Calculated properties

crystal  space group  theory  remark  result
MgZn2SSe2  Immm, #71  mTASK  -  hole effective mass (harmonic mean over directions) 0.474 m0
CsZnBiF6  P312, #149  DFT-LDA  doubtful  hole effective mass (harmonic mean over directions) 6.302 m0
Ca3In2O6  I4/mmm, #139  vdW-DF2  -  hole effective mass (harmonic mean over directions) 1.030 m0
ordered MgS0.25Te0.75  R3m, #160  DFT (PBEsol)  -  hole effective mass (harmonic mean over directions) 0.456 m0
Sr2CaB2O6  C2/m, #12  r2SCAN meta-GGA  doubtful  hole effective mass (harmonic mean over directions) 1.670 m0
SrS2O6  R3, #146  vdW-DF3-opt1  doubtful  hole effective mass (harmonic mean over directions) 1.910 m0
ordered Sc0.6In0.2Al0.2N  Imm2, #44  TASK  -  hole effective mass (harmonic mean over directions) 0.489 m0
Bi2S2Te  C2/m, #12  GLLB-SC  doubtful  hole effective mass (harmonic mean over directions) 1.020 m0
Ca2Sb2O7  P-1  PBEsol+U  -  hole effective mass (harmonic mean over directions) 3.999 m0
ordered Ga0.5Al0.5P0.5Sb0.5  Pmc21, #26  MS2  -  hole effective mass (harmonic mean over directions) 0.257 m0
SrHg3F8  Pm-3m, #221  DFT (PBEsol)  doubtful  hole effective mass (harmonic mean over directions) 2.451 m0
MgBeZnTe3  P3m1, #156  r2SCAN meta-GGA  -  hole effective mass (harmonic mean over directions) 0.317 m0
MgLa2SiO6  I4/m, #87  DFT (PBEsol)  -  hole effective mass (harmonic mean over directions) 1.429 m0
Ca3BrCl5  Amm2  DFT (PBEsol)  doubtful  hole effective mass (harmonic mean over directions) 2.182 m0
ZnGa4P4S  R3m, #160  r2SCAN+D3(BJ)-ATM  -  hole effective mass (harmonic mean over directions) 0.281 m0
NaScCu2Cl6  R-3, #148  DFT-LDA  doubtful  hole effective mass (harmonic mean over directions) 2.964 m0
Ti2Ni2GeSi  R3m  WC  -  hole effective mass (harmonic mean over directions) 0.968 m0
ordered SnS1.75Se0.25  R3m, #160  MGGAC  doubtful  hole effective mass (harmonic mean over directions) 0.997 m0
Cu2GeO3  Cc  TASK  -  hole effective mass (harmonic mean over directions) 3.732 m0
CaTaNO2  P4mm  r2SCAN meta-GGA  doubtful  hole effective mass (harmonic mean over directions) 0.723 m0
Be2ZnSe2Te  I-4m2, #119  DFT (PBEsol)  -  hole effective mass (harmonic mean over directions) 0.300 m0; isotropic shear modulus μ (Hill approximation) 39.50 GPa; Hill-averaged Young's modulus 99.12 GPa; second-order elastic constant C11 126.8 GPa; second-order elastic constant C12 25.05 GPa
CsIrS2  R3m  DFT (PBEsol)  -  hole effective mass (harmonic mean over directions) 0.873 m0; isotropic shear modulus μ (Hill approximation) 41.92 GPa; Hill-averaged Young's modulus 106.6 GPa; second-order elastic constant C11 164.1 GPa; second-order elastic constant C12 57.49 GPa
Rb2ScGaBr6  R-3, #148  HSE06 hybrid DFT  doubtful  hole effective mass (harmonic mean over directions) 0.904 m0
BaSiSe3  C2/m, #12  r2SCAN meta-GGA  doubtful  hole effective mass (harmonic mean over directions) 1.138 m0